Computed values

At the HSE06 on r2SCAN geometries level, an In atom (bonded to 5 O at 2.03 to 2.48 Å) in amorphous InGaZnO4 (cooled at 270 K/ps) (defect-free, quenched sample 8) (remark: such values missed their lab check, which had only other elements; a learned potential made the glass) shows a ¹¹⁵In nuclear quadrupole coupling constant (C_Q) of -237 MHz.
At the LAK on r2SCAN geometries level, an In atom (bonded to 6 O; 3.23 Å from the defect) at interstitial H (charge -1; as a hydroxyl; nearest metals In at 2.4 Å, In at 2.5 Å, In at 2.6 Å, In at 2.8 Å and In at 3.1 Å) in In2O3 in the amorphous phase (remark: such values missed their lab check, which had only other elements; a learned potential made the glass; the structure isn't a minimum in HSE06; metals trap two of the electrons, and in HSE06 such forms are almost never as stable as charge +1; includes a lasting rearrangement of the glass) shows a ¹¹⁵In nuclear quadrupole coupling constant (C_Q) of -246 MHz.